MgGe2O5 (C2/c), (110) surface, ending in O over MgGeO, from the bulk band edges by DFT (r2SCAN) -> E_vac − E_CBM 4.28 eV
orthorhombic MgZnO2 (Pmc21, No. 26), (100) facet, top layer ZnO, then MgO, from the bulk band edges by DFT (r2SCAN) -> E_vac − E_CBM 4.19 eV
Zr2Ru3Sb2 (R3m), (10-11) surface, ending in Zr over Ru, Sb, Ru, Zr and Ru, from the bulk band edges by DFT (r2SCAN) -> E_vac − E_CBM 2.28 eV
tetragonal K2AlF5 (P4/mmm, No. 123), (101) facet, top layer 2 F, then KAl, from the bulk band edges by hybrid DFT (HSE06) -> E_vac − E_CBM 0.99 eV
orthorhombic CrN (Immm, No. 71), (011) facet, top layer half a layer of N, then Cr, from the bulk band edges by DFT (r2SCAN) -> E_vac − E_CBM 5.71 eV
MgMn(CO3)2 (R-3), (01-12) surface, ending in half a plane of C2O2 over 2 O, from the bulk band edges by r2SCAN+U -> E_vac − E_CBM 2.67 eV
orthorhombic K2PdSe2 (Immm, No. 71), (001) facet, top layer K, then PdSe2, from the bulk band edges by r2SCAN+rVV10 -> E_vac − E_CBM 1.53 eV
triclinic Cs3MnO3 (P-1, No. 2), (010) facet, top layer Cs, then Cs and 2 O, from the bulk band edges by hybrid DFT (HSE06) (remark: The ionisation energy lies outside the usual range, so it may be wrong) -> E_vac − E_CBM -1.22 eV
Sr3W2O9 (C2/c), (10-2) surface, ending in O over O, from the bulk band edges by DFT (r2SCAN) -> E_vac − E_CBM 3.69 eV
C32H28CaO14PbS4 (C2/m), (010) surface, ending in 2 O (out of C2O2) over S (out of C2S), 2 H, 2 C (out of C2S), 2 C, 2 H, 2 C (out of C2O2) and 2 C, from the bulk band edges by hybrid DFT (HSE06) -> E_vac − E_CBM 4.49 eV
NaNpO2(CO3) (Pmn21), (110) surface, ending in O over half a plane of Np2O4, C, O and O, from the bulk band edges by DFT (r2SCAN) -> E_vac − E_CBM 3.50 eV
chalcopyrite AgAlSe2 (I-42d, No. 122), (101) facet, top layer Ag, then Se, from the bulk band edges by DFT (r2SCAN) -> E_vac − E_CBM 4.00 eV
orthorhombic Na3POS3 (Cmc21, No. 36), (110) facet, top layer NaS, then NaS and PO, from the bulk band edges by DFT (r2SCAN) -> E_vac − E_CBM 2.25 eV
Cd2Sn2As3P (C2), (001) surface, ending in half a plane of As over Cd, from the bulk band edges by hybrid DFT (HSE06) -> E_vac − E_CBM 4.36 eV
orthorhombic CsEuBr3 (Pnma, No. 62), (010) facet, top layer CsBr, then Br, from the bulk band edges by hybrid DFT (HSE06) -> E_vac − E_CBM 0.91 eV
hexagonal Ba6Y2Ti4O17 (P63/mmc, No. 194), (10-10) facet, top layer 2 O (out of Ba4Ti4O6), then 2 O, Ba4Ti4O4 (out of Ba4Ti4O6) and 8 O, from the bulk band edges by DFT (r2SCAN) -> E_vac − E_CBM 2.61 eV
LaV3O9 (P21/m), (001) surface, ending in 2 O over VO, from the bulk band edges by hybrid DFT (HSE06) -> E_vac − E_CBM 4.47 eV
orthorhombic Ba3As4 (Fdd2, No. 43), (100) facet, top layer As, then As and 3 Ba, from the bulk band edges by r2SCAN+rVV10 -> E_vac − E_CBM 2.57 eV
tetragonal Ba3GeO (I4/mcm, No. 140), (101) facet, top layer half a layer of BaGe, then Ba, from the bulk band edges by r2SCAN+rVV10 -> E_vac − E_CBM 1.98 eV
tetragonal SrRh2F11 (I4/mcm, No. 140), (110) facet, top layer RhF4, then F, from the bulk band edges by DFT (r2SCAN) -> E_vac − E_CBM 6.16 eV
orthorhombic AgGaS2, (010) facet, top layer S, then AgGa, from the bulk band edges by DFT (r2SCAN) -> E_vac − E_CBM 4.45 eV
Cu2MgIn2S5 (Cm), (20-1) surface, ending in half a plane of Cu over S and In, from the bulk band edges by DFT (r2SCAN) -> E_vac − E_CBM 4.05 eV
cubic MgZn7Se8 (F-43m, No. 216), (100) facet, top layer half a layer of Zn, then 4 Se, from the bulk band edges by hybrid DFT (HSE06) -> E_vac − E_CBM 3.58 eV
monoclinic Ag2Ga2Se3S (C2, No. 5), (110) facet, top layer Ag, then Se, from the bulk band edges by hybrid DFT (HSE06) -> E_vac − E_CBM 4.21 eV